First-principles data

At the PBEsol ΔSCF on HSE06 geometries level, a Hf atom (bonded to 5 O at 1.89 to 2.20 Å; 2.8 Å into the amorphous HfO2 from the SiO2/HfO2 interface nearest the channel's lower face) in a stack of HfO2/SiO2 on Si(001) (remark: atoms' shifts narrowly missed their lab check; one small model of the interface; a final state kept from drawing electrons into an empty level; the frozen core made Hf's shifts 21% too large in test molecules) shows a core-level shift (CLS) of Hf 4f from its mean binding energy at interior sites of the amorphous HfO<sub>2</sub> of -0.05 eV, an initial-state contribution to the Hf 4f core-level shift relative to the mean line inside the amorphous HfO<sub>2</sub> of -0.18 eV and a core-hole screening contribution to the Hf 4f shift with respect to the average line in the interior of the amorphous HfO<sub>2</sub> of 0.13 eV.
At the HSE06 ΔSCF level, a Hf atom (bonded to 6 O at 1.94 to 2.59 Å and 1 Si at 2.96 Å; 2.0 Å from the defect's centre; 1.3 Å into the orthorhombic Hf0.5Zr0.5O2 from the interface) at an O vacancy (charge 0; 0.4 Å into the orthorhombic Hf0.5Zr0.5O2 from the interface) in a stack of orthorhombic-phase (100) Hf<sub>0.5</sub>Zr<sub>0.5</sub>O<sub>2</sub> on top of a-SiO<sub>2</sub> (remark: atoms' shifts narrowly missed their lab check; one small model of the interface; the alloy is an ordered stand-in; the frozen core made Hf's shifts 21% too large in test molecules) shows a XPS binding-energy shift of Hf 4f from the same atom's defect-free value of -0.22 eV.
At the r²SCAN ΔSCF on HSE06 geometries level, a Hf atom (bonded to 6 O at 2.07 to 2.37 Å; 2.0 Å from the defect's centre; 4.2 Å into the monoclinic HfO2 from the interface) at an O vacancy (charge -2; 5.9 Å into the monoclinic HfO2 from the interface) in a stack of monoclinic HfO2(001) on amorphous SiO2 (remark: atoms' shifts narrowly missed their lab check; one small model of the interface; the frozen core made Hf's shifts 21% too large in test molecules) shows a Hf 4f core-level shift (CLS) referenced to the mean binding energy within the m-HfO<sub>2</sub> in the absence of the defect of -2.18 eV.